First-principles data

Zn3PdSr4 (Pmm2, No. 25), neutral zinc vacancy (VZn) (site 1 of 3), 32-atom cell | PBEsol | density of states N(E) averaged over approximately E_F ± 0.4 eV 0.686 states/eV per atom
SnGeSi2O8 (P2, No. 3), neutral silicon vacancy (VSi) (site 2 of 2), 24-atom cell, from the pure elements | LDA (remark: doubtful: it includes the strain energy of another functional's geometry) | formation energy 14.93 eV
Al7As6Sb (R3m), neutral As interstitial, 42-atom cell, from the pure elements | MS1 (remark: doubtful: it includes the strain energy of another functional's geometry) | formation energy 3.06 eV
tricopper germanide (Cu3Ge) (P63/mmc, No. 194) | HSE06 | ΔH_f -0.03 eV/atom
Mo4Zr (I4/m, No. 87) | MACE-MPA-0 (machine-learned potential) | mean atomic volume 16.7 A^3/atom
Zn6AuPd2 (P-62m, No. 189), neutral palladium vacancy (VPd), 27-atom cell | r²SCAN | density of states N(E) averaged over approximately E_F ± 0.4 eV 0.313 states/eV per atom
Ti9TaPd17 (I4mm) | PBEsol | density of states N(E) averaged over approximately E_F ± 0.4 eV 0.736 states/eV per atom
Ga3InTe2Se2 (Cm, No. 8), nanosheet, 2 layers | r2SCAN+D3(BJ) (remark: doubtful) | valence band maximum below the vacuum level 5.51 eV
W3V2CN4 (Amm2, No. 38), oxygen-for-nitrogen substitution (O_N) (site 3 of 4), 1 in 20 | r²SCAN (remark: doubtful: the average over energy may be far from the value at the Fermi level itself, and can even change the other way) | density of states N(E) averaged over approximately E_F ± 0.4 eV 0.399 states/eV per atom
C54 Al2Ru, phosphorus-for-ruthenium substitution (PRu), 1 in 8 | r²SCAN | unit-cell edge length a 4.661 Å | b-axis length 8.030 Å | cell parameter along the c axis 8.960 Å | ⟨d⟩ from the doped site to its 10 NNs 2.667 Å | volumetric strain based on volume per atom 1.666 %
Sn2PbBaO6 (Pmm2, No. 25), neutral oxygen vacancy (VO) (site 4 of 4), 40-atom cell, from the pure elements | PBEsol | formation energy 3.93 eV
Ni2RhFe(100) surface (I4/mmm, No. 139), 7.1 Å film | HSE12s | density of states N(E) averaged over approximately E_F ± 0.2 eV 0.255 states/eV per atom | spin polarisation near the Fermi level -33.54 % | largest atomic spin magnetic moment 3.680 μB
Ga6AsP5 (R3) | GFN1-xTB (tight binding) | mean atomic volume 22.7 A^3/atom
Y4ScS4 (I4/m) | PBEsol | density of states N(E) averaged over approximately E_F ± 0.4 eV 0.544 states/eV per atom
Ti4Zr3HfGe4 (Amm2, No. 38) | r²SCAN | density of states N(E) averaged over approximately E_F ± 0.4 eV 0.903 states/eV per atom | excess enthalpy over a mechanical mixture of I4/mmm HfTiGe and I4/mmm ZrTiGe 0.882 meV per atom
WIr5Al4 (P4/mmm), (110) surface, 4.1 Å film | rev-vdW-DF2 | density of states N(E) averaged over approximately E_F ± 0.2 eV 0.843 states/eV per atom